SiO2 on 4H-SiC(11-20), O atom (bonded to 2 Si at 1.63 to 1.64 Å with an angle of 129°; 2.7 Å from the defect's centre; 0.5 Å into the amorphous SiO2 from the interface) at N on C's site with added H (charge 0; 2.1 Å into the 4H-SiC from the interface) in a stack by r2SCAN ΔSCF on HSE06 geometries (remark: atoms' shifts narrowly missed their lab check; one small model of the interface) -> ΔBE(O 1s) vs. the interior mean of defect-free amorphous SiO₂ -0.55 eV
elementary step CH₃CH(CH₃)OH* → CH₃CH(CH₂)OH* + H* on C₂H₅-covered Ru(0001) with 4.9 preadsorbed C₂H₅ per nm², 1.02 nm² surface supercell by RPBE//rev-vdW-DF2 (remark: the layer has a lower arrangement that the search missed; the search may have missed a lower arrangement of the layer) -> change in apparent activation energy relative to the clean surface, both measured from the gas phase 1.14 eV
gaseous SiH3(CH2tBu), name: (neopentyl)silane by binary-encounter-Bethe (BEB) theory on Hartree-Fock orbitals with an ωB97M-V threshold (remark: this method missed its lab check) -> total electron-impact ionization cross section at the peak 17.3 Å²
amorphous oxide of Ga and Zn in the atomic ratio 1:5, Zn atom (with a share of the trapped electrons; neighbours O at 1.97, 1.98 and 2.12 Å; nearest metal Zn at 2.49 Å; 1.86 Å from the defect) at an O vacancy (charge 0; the missing O was bonded to 1 Ga and 3 Zn; nearest metals Zn at 1.4 Å, Zn at 1.8 Å, Zn at 1.9 Å, Ga at 3.0 Å and Zn at 3.4 Å) by r2SCAN ΔSCF (remark: not checked against measurements; a learned potential made the glass; includes a lasting rearrangement of the glass) -> Zn 2p binding energy relative to the average for zinc in the defect-free film -0.14 eV